amorphous InGaZnO4 of low density (4.75 g/cm³), O atom (neighbours Zn at 1.89 Å (which has 3 O), Ga at 1.92 Å (4 O), Ga at 2.13 Å (5 O), In at 2.22 Å (5 O); 1.81 Å from the defect) at an O vacancy (charge +2; the missing O was bonded to 1 In, 1 Ga and 2 Zn; nearest metals Zn at 2.0 Å, Ga at 2.1 Å, Zn at 2.1 Å, In at 2.9 Å and Zn at 3.1 Å), 1 eV broadening, energy scale calibrated to ZnO's measured peak
functional: r²SCAN with a full core hole
remark: such values missed their lab check; a learned potential made the glass
O K-edge absorption onset at a cross section of 0.25 Mb: 532.42 eV
normalized first moment of the O K-edge XAS spectrum over 528–548 eV: 538.84 eV
O K-edge XAS peak position (1st of 3 peaks): 533.8 eV
absorption peak position E_peak at the O K edge (peak 2 of 3): 536.9 eV
energy of the 3rd of 3 absorption maxima at the oxygen K edge: 545.0 eV

amorphous oxide with a metal composition of In:Ga:Zn = 1:1:2, mean spectrum of 8 random O atoms, undefected host, quenched structure no. 3, broadening width 1 eV, energies corrected to reproduce the experimental peak in ZnO
functional: r²SCAN with half a core hole
remark: such values missed their lab check; a learned potential made the glass
O K-edge absorption onset at a cross section of 0.25 Mb: 531.99 eV
normalized first moment of the O K-edge XAS spectrum over 528–548 eV: 538.77 eV
O K-edge absorption peak energy (single peak): 537.4 eV